At the r²SCAN level, the Pb2CdS2Se (010) surface (space group P1) (8.4 Å thick) shows a calculated lowest direct bandgap of 1.535 eV.
According to GAM, the (010) surface of Ga3AlSeTe5 (space group Cm) (8.3 Å film) has a calculated lowest direct bandgap of 1.419 eV.